DFT results

At the HISS level, hydrogen interstitial close to the amorphous Y2O3/amorphous SiO2 interface (host a-SiO2, depth from interface 1: 1.3 Å, bonded neighbors: 1 O at q = +1, 1 Si at q = -1) (remark: one site in one model; one charge is only metastable; the same calculation in HSE06 missed its lab check) shows an E(+1/0) − EV, with EV of amorphous Y2O3 of 6.07 eV.